DFT results

Compound & Space group & Method & Electronic permittivity by r2SCAN \\
\hline
MgSn2O5 & Cm & r²SCAN & 3.49 \\
ScHCl$_{2}$ & P6$_{3}$/mmc, #194 & r²SCAN & 4.40 \\
Ba$_{2}$SbI & R-3m, #166 & r²SCAN & 6.02 \\
K$_{2}$Mo$_{3}$O$_{10}$ (potassium trimolybdate) & C2/c, #15 & r²SCAN & 3.15 \\
Na$_{5}$Li(O$_{2}$)$_{3}$ & P-62m, #189 & r²SCAN & 2.44 \\
Mg$_{4}$CdS$_{5}$ & I4/mmm, #139 & r²SCAN & 5.45 \\
ilmenite-type ZnGeO3 & R-3 & r²SCAN & 4.01 \\
Pb$_{3}$Zn$_{3}$WO$_{6}$(PO$_{4}$)$_{2}$ & P321, #150 & r²SCAN & 3.97 \\
Na$_{3}$AlP$_{2}$ & Ibam, #72 & r²SCAN & 5.68 \\
NaBiW2O8 & I-4 & r²SCAN & 4.46 \\
BaPoTeO$_{6}$ & P-6c2, #188 & r²SCAN & 3.81 \\
NaH$_{2}$BCO$_{5}$ & P-1, #2 & r²SCAN & 2.29 \\